Calculated properties

- Sc$_{3}$In$_{2}$Te$_{6}$ (C2/m): DFT (r2SCAN) shear modulus 22 GPa, Young's modulus 54 GPa
- beta-LiAsSe$_{2}$: DFT (r2SCAN) shear modulus 15 GPa, Young's modulus 38 GPa
- RhAuSn$_{2}$ (P$\bar{3}$m1): DFT (r2SCAN) shear modulus 39 GPa, Young's modulus 105 GPa
- Nb$_{4}$Mo$_{3}$Ru (Pmmm): DFT (r2SCAN) shear modulus 94 GPa, Young's modulus 249 GPa
- Pb$_{2}$Zr$_{3}$O$_{8}$ (C2/m): DFT (r2SCAN) shear modulus 34 GPa, Young's modulus 88 GPa
- Pt$_{2}$Te$_{3}$ (R$\bar{3}$m): r2SCAN+rVV10 shear modulus 37 GPa, Young's modulus 93 GPa
- TaNbSe$_{3}$ (P2$_{1}$/m): DFT (r2SCAN) shear modulus 45 GPa, Young's modulus 111 GPa
- V3TcB4 (Pmm2): DFT (r2SCAN) shear modulus 228 GPa, Young's modulus 547 GPa
- Cu2NiO4 (C2/c): DFT (r2SCAN) shear modulus 64 GPa, Young's modulus 168 GPa
- Ba$_{4}$Zr$_{3}$O$_{10}$ (I4/mmm): DFT (r2SCAN) shear modulus 77 GPa, Young's modulus 195 GPa
- ordered ZnTe$_{0.8}$Se$_{0.2}$ (I$\bar{4}$): r2SCAN+rVV10 shear modulus 26 GPa, Young's modulus 67 GPa
- Hf$_{4}$Ru$_{5}$In (P4/mmm): DFT (r2SCAN) shear modulus 105 GPa, Young's modulus 268 GPa
- ordered Hf$_{0.5}$Zr$_{1.5}$C (R$\bar{3}$m): DFT (r2SCAN) shear modulus 74 GPa, Young's modulus 189 GPa
- KBaBiO$_{4}$ (P4/nmm): r2SCAN+rVV10 shear modulus 38 GPa, Young's modulus 99 GPa
- Ra3In4O9 (R-3m): DFT (r2SCAN) shear modulus 51 GPa, Young's modulus 134 GPa
- KCu3S2 (C2/m): r2SCAN+rVV10 shear modulus 24 GPa, Young's modulus 63 GPa
- Tb3Ni6Al2 (Im-3m): DFT (r2SCAN) shear modulus 54 GPa, Young's modulus 139 GPa
- La3TeS2 (P-3m1): DFT (r2SCAN) shear modulus 36 GPa, Young's modulus 93 GPa
- tetragonal V$_{5}$Si$_{3}$: DFT (r2SCAN) shear modulus 130 GPa, Young's modulus 324 GPa [experimental value: shear modulus = 101 GPa, Young's modulus = 257 GPa (D8m)]
- NaCaRuGe$_{2}$ (C2/m): DFT (r2SCAN) shear modulus 33 GPa, Young's modulus 82 GPa
- CdAs$_{2}$ (Pna2$_{1}$): r2SCAN+rVV10 shear modulus 22 GPa, Young's modulus 58 GPa
- Ti3TlN (Pm-3m): DFT (r2SCAN) shear modulus 72 GPa, Young's modulus 188 GPa
- Mg$_{3}$Pt (P6$_{3}$/mmc): DFT (r2SCAN) shear modulus 26 GPa, Young's modulus 70 GPa
- Dy$_{2}$CdTe$_{4}$ (Fd$\bar{3}$m): DFT (r2SCAN) shear modulus 15 GPa, Young's modulus 41 GPa